InCa (Pm-3m)
functional: DFT-r2SCAN
rigidity modulus: 22 GPa
Young's modulus: 56 GPa